Crystal, Space group, System, Theory, Remark, CBM effective mass [m_e], expt.
Zn2CdMgS4, P3m1, +1.5% biaxial strain parallel to (0001), DFT (r2SCAN), -, 0.20, -
GaBP2, P3m1, -, DFT (PBEsol), doubtful: the gap is so narrow that the bands may be inverted, 0.32, -
Y2GeSiO7, Cm, [001] axis strained uniaxially by -1.5%, vdW-DF-cx, -, 0.48, -
Pb2ZnO3, C2/m, -, LAK, -, 0.71, -
LiZnP (lithium zinc phosphide), F-43m, "+2% equibiaxial strain in (001), other strain components zero", DFT (PBEsol), doubtful: the result may have an error that comes from the set-up or the analysis, 0.32, -
GaIn2P3, Cm, Cm ordered phase, PBE+D3, -, 0.09, -
InAlO3, R3c, -, DFT (PBE), -, 0.27, -
LiCaAs, P-62m, -, DFT (PBE), -, 0.29, -
wolframite-type scandium niobate, P2/c, -, DFT (PBEsol), -, 1.67, -
Al2BaB2O7, R32, -3% biaxial strain parallel to (0001), revPBE+D3, -, 0.56, -
SnS2 (tin disulfide), I4/m, [001] axis strained uniaxially by +1.5%, GLLB-SC, -, 0.20, -
WO3 (tungsten trioxide), P1, -0.75% biaxial strain parallel to (001), DFT (PBE), doubtful, 2.24, "unstrained WO3 (P21/c): electron mass 0.9 m_e (298 K, approximate value)"